HSE06 hybrid DFT gives the (112̄0) rhombohedral ordered ZnSe₀.₆Te₀.₄ surface in R3m, rhombohedral (4.1 Å film) a surface energy of 0.21 J/m^2.
HSE06 hybrid DFT gives Sc2SnN in P63/mmc (remark: doubtful: it includes the strain energy of another functional's geometry) a ΔEf of -1.37 eV/atom.
DFT-LDA predicts that a neutral In vacancy defect (VIn) in rhombohedral InTi₂S in R3m, rhombohedral (28-atom cell) has a density of states within about 0.4 eV of the Fermi energy of 0.862 states/eV per atom.
rigid-ion Morse (force field) predicts that a (112̄0)-oriented surface of rhombohedral BaSnO₃ (barium stannate) in R3̄, rhombohedral (5.7 Å film) has a surface energy of 1.12 J/m^2.
When GaP0.6As0.4 (alloy, F-43m) is measured, the smallest direct gap is 2.16 eV (polycrystal, 1e+17 carriers per cm³, 300 K, electroreflectance). LDA+SOC gives the (100) surface of Ga5P3As2 in Imm2 (5.9 Å film) a computed smallest direct gap of 0.551 eV.
HSE06 hybrid DFT gives the (001) surface of Pb5Se4Te in Immm (10.9 Å film) an ionization potential (IP) of 4.77 eV.
r2SCAN+D3(BJ)+SOC predicts that a neutral S vacancy defect (VS) (site 5 of 7) in trigonal ordered TaWS₃.₅Te₀.₅ in P3m1, trigonal (36-atom cell) has a density of states within about 0.4 eV of the Fermi energy of 0.288 states/eV per atom.
r2SCAN meta-GGA gives the (1 1 0) monoclinic Zr₃Sn₂Se₈ surface in C2/m, monoclinic (6.7 Å film) a CBM depth below vacuum of 4.38 eV.
r2SCAN-L gives neutral Ag on the La site (AgLa) in monoclinic Ag₂LaO₄ in C2/c, monoclinic (28-atom cell) a density of states within about 0.4 eV of the Fermi energy of 0.391 states/eV per atom.
GGA-PBEsol gives hexagonal Fe₆YSi₆ in P6/mmm, hexagonal a B0 of 202 GPa.
DFT-LDA gives Ge6Si5C in Pmm2 a density of states within about 0.4 eV of the Fermi energy of 0.084 states/eV per atom.
r2SCAN meta-GGA gives orthorhombic PdBaSb₂ in Cmcm, orthorhombic a cell volume per atom of 28.5 Å^3/atom.
HSE06 hybrid DFT gives a Sb dopant on a Mg site (Sb_Mg) in cubic VMg₂O₄ in Fd3̄m, cubic (1 in 8) a density of states within about 0.4 eV of the Fermi energy of 0.019 states/eV per atom, a total spin magnetic moment of the cell of 5 μB and a largest local spin magnetic moment μ_spin of 1.552 μB.
DFT-LDA gives trigonal V₈Ta₃Hf in P3m1, trigonal (remark: doubtful: it includes the strain energy of another functional's geometry) a ΔEf of -0.06 eV/atom.
HSE06 hybrid DFT gives the (112̄0) rhombohedral ordered Hf₀.₅Zr₀.₅Cu₃ surface in R3̄, rhombohedral (11.1 Å film) a density of states within about 0.2 eV of the Fermi energy of 0.338 states/eV per atom.
HISS gives the (1 1 0) tetragonal AgRbC₂ surface in P4/mmm, tetragonal (15.8 Å film) a computed smallest direct gap of 3.921 eV.
rVV10 predicts that a Sb dopant on a S site (SbS) (site 4 of 7) in monoclinic W₃NbS₇Se in Cm, monoclinic (1 in 14) has a density of states within about 0.4 eV of the Fermi energy of 0.305 states/eV per atom.
r2SCAN meta-GGA gives the (001) surface of V2Rh3 in Immm (6.9 Å film) an average nearest-neighbor distance of 2.554 angstrom, an extent of the slab's atomic coordinates along the surface normal of 5.224 angstrom and a minimum distance between any two atoms of 2.539 angstrom.
PET-OMat-S (machine-learned potential) predicts that Mo substituting for Fe (15-fold site) in Fe5Si3 in P63/mcm (1 in 20) has a ΔE_sub of 0.20 eV.
BEEF-vdW gives the (1 0 0) tetragonal LaCaBa surface in P4/nmm, tetragonal (9.8 Å film) a WF of 2.72 eV.
HSE06 hybrid DFT gives AgCu9 in Cmmm a density of states within about 0.4 eV of the Fermi energy of 0.203 states/eV per atom.
GGA-PBEsol predicts that monoclinic TiAl₂PbO₆ in C2/c, monoclinic has an electron band mass of 1.84 mₑ.
GGA-PBEsol predicts that monoclinic Bi₂RhY in C2/m, monoclinic (remark: without LO-TO splitting) has an ω_max(Γ) of 152 cm^-1.
MGGAC gives monoclinic Ni₂Co₄Fe in Cm, monoclinic a magnetic moment of 1.62 μB/atom.